Calculated properties

HSE06 (partly with r2SCAN force constants) + T-matrix and Boltzmann transport run on alpha-aluminium oxide (space group R-3c), nickel atom occupying an aluminum lattice site, q = +1, defect density 1×10²⁰ cm⁻³, without phonon-carrier scattering, orientational average (remark: the same calculation in r2SCAN missed its lab check on dopants that give free carriers) finished: lattice thermal conductivity at 300 K with defect scattering from the mass difference only = 34.2 W/(m K)
HSE06 (partly with r2SCAN force constants) + T-matrix and Boltzmann transport run on wurtzite gallium mononitride, rhodium atom occupying a gallium lattice site, q = +2, defect density 1×10²⁰ cm⁻³, without phonon-carrier scattering, orientational average (remark: the same calculation in r2SCAN missed its lab check on dopants that give free carriers; from a small supercell, whose images affect the defect strongly) finished: lattice thermal conductivity at 300 K with defect scattering from the mass difference only = 190 W/(m K)
HSE06 (partly with r2SCAN force constants) + T-matrix and Boltzmann transport run on 3C-carborundum (space group F-43m), cobalt atom occupying a silicon lattice site, q = +1, n_def = 1 × 10²⁰ cm⁻³, no scattering by free carriers (remark: the same calculation in r2SCAN missed its lab check on dopants that give free carriers; the defect's scattering is probably a little low; may not be converged in the phonon mesh; from a small supercell, whose images affect the defect strongly) finished: lattice thermal conductivity κ_L at 300 K including only the force-constant perturbation of the defect = 418 W/(m K)
HSE06 (partly with r2SCAN force constants) + T-matrix and Boltzmann transport run on ZnInGaO4 (space group R3m), N on O's site, ordered model, (3 Ga + 1 Zn)-coordinated O site, neutral, 1 unpaired electron, averaged over directions (remark: the same calculation in r2SCAN missed its lab check; leaves out scattering by the defect's spin or reorientation; the real, disordered material conducts heat much less well) finished: lattice thermal conductivity at 300 K for a defect concentration of 1 × 10¹⁷ cm⁻³ = 25.4 W/(m K), lattice thermal conductivity κ_L (300 K, 1e18 defects/cm³) = 25.4 W/(m K), κ_L at 300 K with 1 × 10¹⁹ defects/cm³ = 25.4 W/(m K), lattice thermal conductivity κ_L (300 K, 1e20 defects/cm³) = 25.0 W/(m K), lattice thermal conductivity κ_L (300 K, 1e21 defects/cm³) = 22.4 W/(m K)